{"compound": "ZrRuP", "space_group": "Pnma, orthorhombic", "system": "relaxed using the r2SCAN functional, b the shortest axis and c the longest", "method": "r2SCAN", "mean Fermi velocity v_F [×10⁵ m/s]": 3.07}
{"compound": "Sc₃RuC₄", "space_group": "C2/m, monoclinic", "system": "relaxed using the r2SCAN functional, b the shortest axis and a the longest", "method": "HSE06", "mean Fermi velocity v_F [×10⁵ m/s]": 4.87}
{"compound": "HfNiGa", "space_group": "P-62m, hexagonal", "system": "at the r2SCAN equilibrium geometry", "method": "HSE06", "mean Fermi velocity v_F [×10⁵ m/s]": 6.09}
{"compound": "D023-ZrGa₃", "system": "at the r2SCAN equilibrium geometry", "method": "PBEsol", "mean Fermi velocity v_F [×10⁵ m/s]": 8.51}